Computed values

Within PBEsol on rescaled r2SCAN geometries, a free-standing (112) slab, 2.97 nm thick, of titanium trialuminide [I4/mmm] (Al3Ti-type (D0₂₂), 13 atomic layers, at 300 K, current direction [11-1]) (remark: not checked against measurements; functionals differ widely on its moments) is found to have a ballistic conductance per width (Fermi level shifted by -0.2 eV) of 16.6 G₀/nm, a ballistic conductance per width (Fermi level shifted by -0.1 eV) of 14.9 G₀/nm, a ballistic conductance per width (Fermi level shifted by +0.1 eV) of 13.1 G₀/nm and a ballistic conductance per width (Fermi level shifted by +0.2 eV) of 12.2 G₀/nm.
Within PBEsol on rescaled r2SCAN geometries, a free-standing (100) slab, 0.18 nm thick, of trimolybdenum silicide [Pm-3n] (1 atomic layer, both faces Mo/Si-terminated, T = 300 K, current along the less conductive in-plane <100> axis) (remark: not checked against measurements; partly reconstructed from the ideal cut; functionals differ widely on its moments; very sensitive to the Fermi level) is found to have a ballistic conductance per width (Fermi level shifted by -0.2 eV) of 1.60 G₀/nm, a ballistic conductance per width (Fermi level shifted by -0.1 eV) of 1.06 G₀/nm, a ballistic conductance per width (Fermi level shifted by +0.1 eV) of 2.22 G₀/nm and a ballistic conductance per width (Fermi level shifted by +0.2 eV) of 2.90 G₀/nm.
Within PBEsol on rescaled r2SCAN geometries, a free-standing (101) slab, 0.44 nm thick, of zirconium trialuminide [I4/mmm] (D0_23 structure, 9-layer slab, both surfaces Al-terminated, cut plane 0.49 Å above the next Al layer, T = 300 K, current along [010]) (remark: not checked against measurements; the relaxation wasn't fully converged; functionals differ widely on its moments) is found to have a ballistic conductance per width of 3.33 G₀/nm, a ballistic conductance per cross-sectional area of 0.590 ×10¹⁵ S/m², a ratio to the bulk's ballistic conductance per area of 1.34 and a ratio to the bulk's conductivity (at the same constant relaxation time) of 0.510.
Within RPBE on rescaled r2SCAN geometries, a free-standing 1.61 nm thick (10-10) film of TaSi2 [P6222] (23 atomic layers, both faces Si-terminated and cut 0.66 Å above the next Si layer, 300 K, current along [1-210]) (remark: not checked against measurements) is found to have a ballistic conductance per width (Fermi level shifted by -0.2 eV) of 4.64 G₀/nm, a ballistic conductance per width (Fermi level shifted by -0.1 eV) of 4.66 G₀/nm, a ballistic conductance per width (Fermi level shifted by +0.1 eV) of 5.28 G₀/nm and a ballistic conductance per width (Fermi level shifted by +0.2 eV) of 4.59 G₀/nm.